DFT results

Sc4SiGe3 in Cm by r2SCAN → mean distance from Si to its 2 nearest neighbours 2.525 Å, mean distance from Ge to its 2 nearest neighbours 2.574 Å